DFT (PBEsol) gives Cu_4 on clean Si(100)-p(2×2) with buckled dimers (unreacted with the surface) (remark: the same calculation in r2SCAN+rVV10 missed its lab check; an atom lies within the surface) an energy of the heaped or upright form less the flat-lying form of 0.15 eV.
rev-vdW-DF2 gives a 5-atom Sb cluster on α-cristobalite SiO2(101) with 4.9 single silanols per nm² (unreacted with the surface) (remark: the same calculation in r2SCAN+rVV10 missed its lab check; the flat form isn't level) an energy of the heaped or upright form less the flat-lying form of -0.89 eV.
RPBE predicts that a 5-atom Mn cluster on TiN(111) capped by 1 ML NH occupying the N sites of the following layer (unreacted with the surface) (remark: the same calculation in r2SCAN+rVV10 missed its lab check; a larger cell may hold a lower, longer shape; rests on an intact structure that is metastable against reacting with the surface; an idealized termination) has an energy of the heaped or upright form less the flat-lying form of -0.83 eV.
RPBE gives Rh5 cluster on Ru(0001) (unreacted with the surface) (remark: the same calculation in r2SCAN+rVV10 missed its lab check) an energy of the heaped or upright form less the flat-lying form of 1.28 eV.
r2SCAN+rVV10 gives an adsorbed antimony cluster of 3 atoms on single-layer MoS2 (unreacted with the surface) (remark: this method missed its lab check) an energy of the heaped or upright form less the flat-lying form of 1.20 eV.
r2SCAN+rVV10 predicts that a 4-atom Cu cluster on fluorinated α-Al2O3(0001), with 15.3 bridging F per nm² (unreacted with the surface) (remark: this method missed its lab check) has an energy of the heaped or upright form less the flat-lying form of -0.12 eV.
DFT (PBEsol) gives Pt6 cluster on Ir(111) (unreacted with the surface) (remark: the same calculation in r2SCAN+rVV10 missed its lab check; a larger cell may hold a lower, longer shape) an energy of the heaped or upright form less the flat-lying form of 1.11 eV.